According to r2SCAN meta-GGA, Ta in Im-3m (in biaxial tension in (111), equal strains in the plane, free along its normal) (remark: past the first instability in r2SCAN) has a d(Ta–Ta) of the most stretched bond at a biaxial strain of 20% of 3.345 Å, a d(Ta–Ta) of the most stretched bond at a biaxial strain of 22% of 3.397 Å, a d(Ta–Ta) of the most stretched bond at a biaxial strain of 24% of 3.448 Å, a d(Ta–Ta) of the most stretched bond at a biaxial strain of 26% of 3.500 Å, a d(Ta–Ta) of the most stretched bond at a biaxial strain of 28% of 3.551 Å and a d(Ta–Ta) of the most stretched bond at a biaxial strain of 30% of 3.603 Å.